Simulation summary

Crystal & Symmetry & Method & Absorption coefficient at 1064 nm [per μm] & Birefringence at 1064 nm & RI at 1064 nm & Calculated absorption onset offset E_onset − Eg [eV] \\
\hline
Te₂Se & #5 & an independent-particle absorption spectrum (r2SCAN, shifted to G0W0's gap) & 3.36 & 1.419 & 5.46 & 0.08 \\